According to HSE06 on r2SCAN geometries, an O atom (bonded to 3 In and 1 Ga; 3.57 Å from the defect) at an O vacancy holding one H (charge +1; as H on metal; the missing O was bonded to 1 In, 1 Ga and 1 Zn; nearest metals Ga at 2.0 Å, In at 2.3 Å, Zn at 2.5 Å, Ga at 2.8 Å and Ga at 3.2 Å) in InGaZnO₄ in the amorphous phase (remark: such values missed their lab check; a learned potential made the glass) has a ¹⁷O quadrupolar coupling constant C_Q of 2.30 MHz.